{"formula": "LiF(100) facet", "case": "ligand transfer F* + SiBr(CH3)3 → Br* + SiF(CH3)3, which hands Br to a top Li atom (originally bonded to 5 F), surface area of 1.18 nm² per cell", "xc": "r2SCAN+rVV10", "Bader atomic charge of the reacting lithium atom in the transition-state structure [e]": 0.91, "Bader atomic charge of the reacting fluorine atom in the transition-state structure [e]": -0.92, "Bader atomic charge of the reacting silicon atom in the transition-state structure [e]": 2.90, "Bader atomic charge of the reacting bromine atom in the transition-state structure [e]": -0.73}